DFT results

- KAuSe₂ [P4/mbm]: HSE calculated Eg^dir 1.90 eV
- Fe₆Al₉Ge [P4mm]: GGA-PBEsol G 110 GPa, Young modulus 269 GPa
- Cu₃VO₆ [P2₁/c]: r²SCAN ρ 5.28 g/cm3, energy above the lowest-energy combination of other phases 14 meV/atom, cohesive energy 4.68 eV/atom
- MgFeC [P4/nmm], spin-unpolarized: r²SCAN ρ 4.89 g/cm3, cohesive energy 4.28 eV/atom, N(EF) 0.463 per eV per atom
- Sc₂HfO₅ [C2/c], spin-unpolarized: r²SCAN ρ 6.09 g/cm3, cohesive energy 7.35 eV/atom
- SrIn₂RuO₆ [P2₁/c]: r²SCAN calculated energy band gap 0.00 eV
- Al3SiBC4 [R3m], (11-20) surface: r²SCAN surface energy per unit area 1.87 J m⁻²
- GeVF5 [C2/c]: r2SCAN+U (remark: the magnetic order is undecided) max. atomic moment 1.52 μ_B, magnetization 0.24 T, min(E_non-FM) − EFM 0.0 meV per magnetic atom
- AgCu3MnTeO6 [C2]: r2SCAN+U average volume per atom 13.6 Å³ per atom
- TaNiB [Cmcm], (111) surface, no spin: r²SCAN surface energy per unit area 2.83 J m⁻²
- iron carbide [P6₃22]: r2SCAN with spin-orbit coupling in second variation r2SCAN orbital moment on the atom with the largest magnetic moment 0.058 μ_B
- Al₂RuVO₆ [C2]: r2SCAN+U ρ 5.40 g/cm3, energy above the lowest-energy combination of other phases 50 meV/atom, N(EF) 0.11 per eV per atom
- LiCu₃Mn₅O₁₂ [I2₁2₁2₁]: HSE ρ 5.28 g/cm3, energy above the lowest-energy combination of other phases 82 meV/atom
- Mn₂SiTeF₆ [C2]: r2SCAN+U max. atomic moment 4.09 μ_B, magnetization 0.00 T, min(E_non-FM) − EFM -10.4 meV per magnetic atom
- CaH2 [Fm-3m]: r²SCAN E_f -0.65 eV/atom; vs measured: CaH2 (Pnma): formation enthalpy -192.5 kJ/mol (298 K)
- CoSbF6 [P-1]: r2SCAN+U+rVV10 max. atomic moment 2.65 μ_B, magnetization 0.00 T, min(E_non-FM) − EFM -13 meV per magnetic atom